Computed values

Q: What does MS0 give for Ga5 Pt1 U1 (P4/mmm) (remark: doubtful)?
A: The magnetic moment is 0.10 μ_B/atom.